DFT results

potassium iridium oxide (K2IrO4) (C2/m, #12) was studied in HSE06, where its magnitude of the largest Ir magnetic moment within atomic spheres equals 0.36 μ_B and its magnitude of the largest O magnetic moment within atomic spheres equals 0.19 μ_B.

cesium sodium plutonium chloride (CsNaPuCl6) (P-31c, #163) was studied in HSE06, where its calculated smallest valence-to-conduction band separation at the same k-point equals 3.02 eV.

Within r²SCAN+U, MnVO3-II is found to have a VB1–VB2 splitting in the spin channel of the VBM of 0.07 eV.

SrAuZn2Ge (I4mm) was studied in r2SCAN (remark: metallic, and in good metals electrons carry most of the heat), where its Wiedemann–Franz estimate of κe at T = 300 K equals 51 W/m-K, its K/G equals 2.09, its longitudinal sound velocity vL equals 3.88 km/s, its transverse elastic wave velocity vt equals 2.09 km/s, its vm equals 2.34 km/s, its Debye temp. equals 254 K and its lower limit of lattice thermal conductivity equals 0.60 W/m-K.

Heusler YPd2Pb (Fm-3m) was studied in r2SCAN, where its unscreened Drude plasma frequency ħω_p equals 5.07 eV, its LSPR quality factor −ε′/ε″ (λ = 633 nm) equals 0.86, its opaque-surface solar absorptance α_sol equals 41 %, its light transmittance τv of a 10 nm layer equals 48 % and its mean imaginary dielectric constant ε₂ due to interband transitions at wavelengths of 800 to 2500 nm equals 26.

Within r2SCAN, Pt2FeAl (Pmmm) is found to have a Pt 5d PDOS per atom integrated over occupied states of 9.0, an occupied Pt 5d band center relative to the Fermi level of -4.31 eV, a Fe 3d PDOS per atom integrated over occupied states of 6.5, an occupied Fe 3d band center relative to the Fermi level of -3.60 eV, an Al 3p PDOS per atom integrated over occupied states of 2.4 and an occupied Al 3p band center relative to the Fermi level of -5.08 eV.

Within r2SCAN, gold indium telluride (Au5InTe) (P4/mmm, #123) is found to have a gold 5d density of states at the Fermi energy per eV per gold atom of 0.12, an indium 5s density of states at the Fermi energy per eV per indium atom of 0.16, an indium 5p density of states at the Fermi energy per eV per indium atom of 0.38, a tellurium 5s density of states at the Fermi energy per eV per tellurium atom of 0.016 and a tellurium 5p density of states at the Fermi energy per eV per tellurium atom of 0.70.

nickel zinc phosphide (Ni2ZnP) (Pnma, #62) was studied in r2SCAN, where its stiffness coefficient c11 equals 191 GPa, its stiffness coefficient c12 equals 140 GPa, its stiffness coefficient c13 equals 131 GPa, its stiffness coefficient c22 equals 333 GPa, its stiffness coefficient c23 equals 128 GPa and its stiffness coefficient c33 equals 194 GPa.

intermetallic Ti6ZnBi (Pm-3, #200) was studied in r2SCAN, where its mean Bader effective charge QB of Ti equals 0.53 e, its mean Bader effective charge QB of Zn equals -1.55 e and its mean Bader effective charge QB of Bi equals -1.65 e.

Within r2SCAN, intermetallic Sr2AgGa3 (Pmm2, #25) is found to have a magnetization M of 0.00 μB/atom.

C12H16N6O10 (P-1, #2) was studied in r²SCAN+rVV10, where its stiffness coefficient c44 equals 10.9 GPa, its stiffness coefficient c55 equals 10.1 GPa, its stiffness coefficient c66 equals 51.2 GPa, its stiffness coefficient c14 equals -0.4 GPa, its stiffness coefficient c15 equals -3.2 GPa and its stiffness coefficient c16 equals -45.0 GPa.

Within r2SCAN, Ti8Ga4C3N (P-3m1, #164) is found to have a principal EFG component Vzz at the N site of -0.17 ×10²¹ V/m², an asymmetry parameter η of the N EFG tensor of 0.00, an abs(CQ) for N of 0.085 MHz and a highest-frequency N NQR line of 0.064 MHz.

ordered ScTe0.25Se0.75 (Pmmm, #47) was studied in r2SCAN, where its G equals 41.0 GPa, its Young's modulus E equals 105 GPa, its Poisson's ratio σ equals 0.28, its mass density equals 5.21 g cm⁻³, its bulk modulus −V(∂P/∂V) equals 80.5 GPa and its A^U equals 1.9.

C16H14Cu2I2S2 (P-1, #2) was studied in r²SCAN+rVV10, where its Bader volume averaged over Cu sites equals 14.7 Å³, its Bader volume averaged over C sites equals 11.3 Å³, its Bader volume averaged over H sites equals 6.5 Å³, its Bader volume averaged over S sites equals 21.5 Å³ and its Bader volume averaged over I sites equals 43.4 Å³.

cesium cerium chloride (Cs2CeCl6) (Fm-3m, #225) was studied in r²SCAN with spin–orbit coupling, where its SOC-induced split-off energy of the valence band equals 0.064 eV, its energy separation of the spin-split valence bands equals 0.00 meV, its VB spin-splitting coefficient α equals 0.00 eV Å, its energy separation of the spin-split conduction bands equals 0.00 meV and its conduction band spin splitting parameter αc equals 0.00 eV Å.

Within r2SCAN, Na2Te2O5 (C2/c, #15) is found to have a stiffness coefficient c44 of 22.8 GPa, a stiffness coefficient c55 of 24.5 GPa, a stiffness coefficient c66 of 15.7 GPa, a stiffness coefficient c15 of 15.1 GPa, a stiffness coefficient c25 of -0.5 GPa and a stiffness coefficient c35 of 5.0 GPa.